Computed values

r2SCAN run on RbHgAs (space group P63/mmc, no. 194), (11-24) facet finished: surface energy per unit area = 0.3 J/m2
r²SCAN+rVV10 run on Ca2SnO4 (space group Pbam, no. 55) finished: energy separation to the next conduction band at the CBM = 1.59 eV, smallest separation ΔE_min to the next band for near-edge hole states = 0.00 eV, effective hole mass mh* along the direction of smallest mass = 1.99 mₑ, largest principal effective mass of holes = 3.98 mₑ, energy separation between the VBM and the opposite-spin valence band edge = 0.00 eV, energy separation to the next band at the valence band maximum = 0.04 eV